Calculated properties

| Compound | Case | Functional | Remark | Result |
|---|---|---|---|---|
| Ru(0001) (clean surface) | reaction Hf(MeCp)2Me2 → C14H19Hf* + H* (by C-H scission; Hf(MeCp)2Me2 = dimethylbis(methylcyclopentadienyl)hafnium) at a full inhibitor layer of butanethiol (bound by BuSH → C4H9S* + ½ H2; 5.7 per nm²), 1.57 nm² periodic slab, gas held at 10 Pa | transition-state theory on r2SCAN+rVV10 | not checked against measurements; from a constrained structure, not a true saddle; the final products' energy is unknown; with estimated vibrations | log10(r_net / s⁻¹) per site at 150 °C, competing reactions neglected -62.6; log10(r_net / s⁻¹) per site at 250 °C, competing reactions neglected -51.3; log10(r_net / s⁻¹) per site at 350 °C, competing reactions neglected -43.6 |
| W(110) (clean surface) | dichlorobis(cyclopentadienyl)hafnium adsorbed on a full inhibitor layer of butanethiol (bound by BuSH → C4H9S* + ½ H2; 6.1 per nm²), in-plane cell area 1.48 nm² | transition-state theory on optB88-vdW//r2SCAN+rVV10 | not checked against measurements; with estimated vibrations | log10 k_des (k_des in s⁻¹) for desorption of the intact molecule at 150 °C 12.8 |
| HfO2 (amorphous, 6.7 surface F per nm²) | reaction [C6H6N]H* + Ru(EtCp)2 → [C6H6N]Ru(EtCp)* + EtCpH (Ru(EtCp)2 = bis(ethylcyclopentadienyl)ruthenium) at a full inhibitor layer of aniline (bound by aniline → aniline*; 3.3 per nm²), in-plane cell area 1.19 nm² | optB88-vdW//r2SCAN+rVV10 | not checked against measurements; a spectator ligand has slipped on or left its metal; one patch of a glass that a learned potential made; the slab has a lower form | reaction energy to the adsorbed products, relative to the separated reactants 2.36 eV |
| O-Ru(C5H5)(CO)2*-bearing amorphous TiO2 (4.1 OH per nm²) from O-H* + Ru(C5H5)(C2H5)(CO)2 → O-Ru(C5H5)(CO)2* + C2H6 | H2 adsorbed, in-plane cell area 1.46 nm² | r2SCAN+rVV10 | not checked against measurements; one patch of a glass that a learned potential made | ΔE_ads for the molecularly adsorbed state (negative = stable) -0.09 eV |
| TiN(111) with a full monolayer of O at the next-layer N lattice sites and 1/3 ML H bonded to O | reaction C5H13O3Si* + H2O → C5H14O3Si + OH* at a full inhibitor layer of trimethoxy(propyl)silane (bound by Si(nPr)(OMe)3 + H* → SiC5H13O2* + CH4O; 1.8 per nm²), 1.62 nm² periodic slab, gas held at 10 Pa | transition-state theory on r2SCAN+rVV10 | this method missed its lab check on layers' densities and losses | Arrhenius activation energy for product desorption into the gas phase at 250 °C 1.52 eV; log10 of the prefactor of desorption of the gaseous product in s⁻¹ at 250 °C 18.6; log10[k_des(product) (s⁻¹)] at 250 °C 3.9 |
| amorphous MoO3 with an OH density of 4.1 nm⁻², as a model of native Mo oxide | reaction O-H* + MoO2Cl2 → O-MoO2Cl* + HCl at a full inhibitor layer of bis(dimethylamino)dimethylsilane (bound by SiMe2(NMe2)2 + H* → SiC4H12N* + C2H7N; 2.0 per nm²), less one molecule per cell,, 1.46 nm² periodic slab, gas held at 10 Pa | transition-state theory on optB88-vdW//r2SCAN+rVV10 | not checked against measurements; one patch of a glass that a learned potential made; with estimated vibrations | activation energy of the reaction from the adsorbed state, from the local Arrhenius slope at 400 °C 0.35 eV; log10 k_fwd (k_fwd in s⁻¹, adsorbed reactant) at 400 °C 9.4; common logarithm of the rate coefficient for the reverse process (per second) at 400 °C 9.7; log10 of the reactive sticking probability at 400 °C -1.8 |
| H-covered Si0.5Ge0.5(100)-(2×1) in which both atoms of every dimer carry one H each | reaction Si-H* + MoO2Cl2 → Si-Cl* + MoHO2Cl, 1.22 nm² periodic slab, gas held at 10 Pa | transition-state theory on HSE06-D3(BJ)//r2SCAN+rVV10 | r2SCAN+rVV10 missed its lab check on sticking probabilities; one random arrangement of the alloy; with estimated vibrations | log10(r_net / s⁻¹) per site at 150 °C, competing reactions neglected -4.1; log10(r_net / s⁻¹) per site at 250 °C, competing reactions neglected -3.4; log10(r_net / s⁻¹) per site at 350 °C, competing reactions neglected -2.9; log10(r_net / s⁻¹) per site at 450 °C, competing reactions neglected -2.5 |
| β-Si3N4(0001) with 6.0 OH and 6.0 NH per nm², carrying the product of O-H* + Ru(EtCp)(NC4H4) → O-Ru(EtCp)* + pyrrole | reaction Ru(EtCp)* + H2 → RuH* + EtCpH, in-plane cell area 1.50 nm² | ωB97M-V//r2SCAN+rVV10 | not checked against measurements; other bonds change too; the slab has a lower form | reaction energy to the adsorbed products, relative to the separated reactants -0.59 eV; ΔE, separated reactants → separated products 2.35 eV; by-product desorption energy 2.94 eV |
| a-InGaZnO4 with an OH site density of 6.9 sites/nm² | reaction O-H* + RuCp2 → O-Ru(C5H5)* + CpH (RuCp2 = bis(cyclopentadienyl)ruthenium), in-plane cell area 1.16 nm² | r2SCAN+rVV10 | not checked against measurements; one patch of a glass that a learned potential made; the slab has a lower form | reaction energy to the adsorbed products, relative to the separated reactants 0.10 eV; ΔE, separated reactants → separated products 1.80 eV; overall reaction energy, separated reactants to separated products (annealed surface) 1.64 eV; by-product desorption energy 1.70 eV |
| a-SiO2 with an OH site density of 4.1 sites/nm² | reaction [C8H17O3P]H* + Hf(NMe2)4 → [C8H17O3P]Hf(NMe2)3* + HNMe2 (Hf(NMe2)4 = tetrakis(dimethylamido)hafnium) at a full inhibitor layer of octylphosphonic acid (bound by OctPO3H2 + OH* → PC8H18O3* + H2O; 4.1 per nm²), in-plane cell area 1.45 nm² | ωB97M-V//r2SCAN+rVV10 | not checked against measurements; a product has no bond to the surface, and might desorb; one patch of a glass that a learned potential made; other bonds change too; the slab has a lower form | ΔE, separated reactants → separated products -0.74 eV |
| bare CoSi2(111) slab with a Si-Co-Si top trilayer | reaction HfCl4 → HfCl3* + Cl* at a full inhibitor layer of butanethiol (bound by BuSH → C4H9S* + H*; 3.6 per nm²), less one molecule per cell,, 1.10 nm² periodic slab, gas held at 10 Pa | transition-state theory on optB88-vdW//r2SCAN+rVV10 | not checked against measurements; from a constrained structure, not a true saddle; the top may be a constrained point on the way into the layer; with estimated vibrations | activation energy of the reaction from the adsorbed state, from the local Arrhenius slope at 250 °C 0.42 eV; log10 k_fwd (k_fwd in s⁻¹, adsorbed reactant) at 250 °C 9.0; common logarithm of the rate coefficient for the reverse process (per second) at 250 °C 9.6; log10 of the forward rate per site in s⁻¹ at 250 °C, ignoring the reverse reaction 3.4 |
| Mo(110) (clean surface) | reaction [C3H4F3S]* + MoO2Cl2 → Cl* + [C3H4F3S]MoO2Cl at a full inhibitor layer of CF3C2H4SH (bound by CF3C2H4SH → C3H4SF3* + ½ H2; 5.9 per nm²), 1.54 nm² periodic slab, gas held at 10 Pa | transition-state theory on optB88-vdW//r2SCAN+rVV10 | not checked against measurements; from a constrained structure, not a true saddle; its electronic state is in doubt; the top may be a constrained point on the way into the layer; with estimated vibrations | log10(r_net / s⁻¹) per site at 250 °C, competing reactions neglected -33.3; log10(r_net / s⁻¹) per site at 400 °C, competing reactions neglected -26.1; log10(r_net / s⁻¹) per site at 550 °C, competing reactions neglected -21.4 |
| θ-TaN(0001) (full NH layer at the lattice positions of the next N) | bis(ethylcyclopentadienyl)ruthenium adsorbed, in-plane cell area 0.89 nm² | rev-vdW-DF2//r2SCAN+rVV10 | not checked against measurements; a structure isn't fully relaxed; crowded by its periodic images; its electronic state is in doubt | ΔE_ads for the molecularly adsorbed state (negative = stable) -0.89 eV |
| disordered RuO2 layer on Ru(0001), with 3.8 OH per nm² (a model of ruthenium's native oxide) | tricarbonyl(trimethylenemethane)ruthenium adsorbed on a full inhibitor layer of pyridine (bound by pyridine → pyridine*; 1.9 per nm²), 1.57 nm² cell | transition-state theory on rev-vdW-DF2//r2SCAN+rVV10 | not checked against measurements; its electronic state is in doubt; one patch of a glass that a learned potential made; the reference layer relaxed to a lower form; with estimated vibrations | molecular desorption activation energy from the local Arrhenius slope at 250 °C 0.79 eV; log10 k_des (k_des in s⁻¹) for desorption of the intact molecule at 150 °C 8.1; log10 k_des (k_des in s⁻¹) for desorption of the intact molecule at 250 °C 9.9; log10 k_des (k_des in s⁻¹) for desorption of the intact molecule at 350 °C 11.1 |
| Cu(111) (clean surface) | reaction Ru(EtCp)2 → Ru(EtCp)* + EtCp* (Ru(EtCp)2 = bis(ethylcyclopentadienyl)ruthenium) at a full inhibitor layer of 1-hexene (bound by BuCHCH2 → C6H11* + ½ H2; 2.7 per nm²), less one molecule per cell,, 1.48 nm² periodic slab, gas held at 10 Pa | transition-state theory on r2SCAN+rVV10 | not checked against measurements; from a constrained structure, not a true saddle; the inhibitors move aside, over an unknown barrier; the product can fall back, so it assumes a further step that takes 1 s; with estimated vibrations | log10(r_net / s⁻¹) per site at 150 °C, competing reactions neglected -18.8; log10(r_net / s⁻¹) per site at 250 °C, competing reactions neglected -17.6; log10(r_net / s⁻¹) per site at 350 °C, competing reactions neglected -16.8 |
| 4H-SiC(0001), with one H on each top Si atom | methoxo(methyl)bis(methylcyclopentadienyl)hafnium adsorbed, 0.98 nm² cell | transition-state theory on HSE06-D3(BJ)//r2SCAN+rVV10 | not checked against measurements; on the hexagonally stacked one of this polytype's two terraces | log10 k_des (k_des in s⁻¹) for desorption of the intact molecule at 150 °C 9.4; log10 k_des (k_des in s⁻¹) for desorption of the intact molecule at 250 °C 11.1; log10 k_des (k_des in s⁻¹) for desorption of the intact molecule at 350 °C 12.2; log10 k_des (k_des in s⁻¹) for desorption of the intact molecule at 450 °C 12.9 |
| native cobalt oxide, modelled as wurtzite CoO(0001) with 5.7 bridging OH/nm² | reaction MoCl5 → MoCl4* + Cl* at a full inhibitor layer of 3-hexyne (bound by hexyne + H* → C6H11*; 2.8 per nm²), in-plane cell area 1.40 nm² | optB88-vdW//r2SCAN+rVV10 | not checked against measurements; from a constrained structure, not a true saddle; its electronic state is in doubt; this method nearly closes the oxide's gap | transition-state energy relative to the separated reactants 0.29 eV; shift of the transition-state energy by the inhibitor, inhibited less uninhibited surface, each at its best site 4.25 eV |
| a-Al2O3 with an OH site density of 7.2 sites/nm² | bis(acetylacetonato)dioxomolybdenum adsorbed on a full inhibitor layer of acetylacetone (enol) (bound by Hacac + OH* → C5H7O2* + H2O; 3.6 per nm²), 1.11 nm² periodic slab, gas held at 10 Pa | transition-state theory on optB88-vdW//r2SCAN+rVV10 | not checked against measurements; crowded by its periodic images; one patch of a glass that a learned potential made; the slab has a lower form; with estimated vibrations | log10 θeq of the intact molecule at 250 °C, neglecting reactions -5.4 |
| wurtzite-phase ZnO(0001) hydroxylated to a coverage of 5.6 bridge-bonded OH per nm² | reaction Ru(EtCp)2 → Ru(EtCp)* + EtCp* (Ru(EtCp)2 = bis(ethylcyclopentadienyl)ruthenium), 1.08 nm² periodic slab, gas held at 10 Pa | transition-state theory on r2SCAN+rVV10 | this method missed its lab check on sticking probabilities; crowded by its periodic images; the polar slab has an unscreened field; the saddle covers only part of the step | activation energy of the reaction from the adsorbed state, from the local Arrhenius slope at 250 °C 1.54 eV; log10 of the forward prefactor in s⁻¹ at 250 °C, with the adsorbed state as the initial state 13.0; log10 k_fwd (k_fwd in s⁻¹, adsorbed reactant) at 250 °C -1.8; common logarithm of the rate coefficient for the reverse process (per second) at 250 °C 2.0; log10 of the forward rate per site in s⁻¹ at 250 °C, ignoring the reverse reaction -5.1 |
| Si(100)-2×1 fully covered by H–Si–Si–OH dimers with the same orientation along the row | reaction Ru(dmbd)(CO)3 → Ru(dmbd)(CO)2* + CO (Ru(dmbd)(CO)3 = tricarbonyl(2,3-dimethylbutadiene)ruthenium), in-plane cell area 1.18 nm² | rev-vdW-DF2//r2SCAN+rVV10 | not checked against measurements | reaction energy to the adsorbed products, relative to the separated reactants 0.88 eV; ΔE, separated reactants → separated products 0.97 eV; by-product desorption energy 0.08 eV |
| amorphous Si2N2O surface terminated with 1.7 NH2, 3.4 OH and 3.4 NH groups per nm² | reaction O-[C3H9Si]* + Hf(NMe2)4 → O-Hf(NMe2)3* + [C3H9Si]NMe2 (Hf(NMe2)4 = tetrakis(dimethylamido)hafnium) at a full inhibitor layer of (dimethylamino)trimethylsilane (bound by SiMe3(NMe2) + H* → SiC3H9* + C2H7N; 2.5 per nm²), less one molecule per cell,, in-plane cell area 1.18 nm² | HSE06-D3(BJ)//r2SCAN+rVV10 | not checked against measurements; from a constrained structure, not a true saddle; its edge-sharing tetrahedra may be unusually reactive; one patch of a glass that a learned potential made; the slab has a lower form | transition-state energy relative to the separated reactants 1.69 eV; reaction barrier from the adsorbed state 2.62 eV |